First-principles data

Compound; Case; Functional; Remark; Relative activation energy for vacancy hopping vs Nb (barrier difference less binding) [eV]
substitutional W on the Nb site in amorphous Ni60Nb40; mean of the per-site values; PBEsol on r2SCAN geometries; "the same calculation in r2SCAN missed its lab check; a learned potential made the glass; only 2 sites gave a value; sites were chosen for an easy hop of the host's atom"; 0.55
substitutional Mo on the Nb site in amorphous Ni60Nb40; mean of the per-site values; RPBE on r2SCAN geometries; "the same calculation in r2SCAN missed its lab check; a learned potential made the glass; some hops differ from the host atom's; only 2 sites gave a value; sites were chosen for an easy hop of the host's atom"; 0.49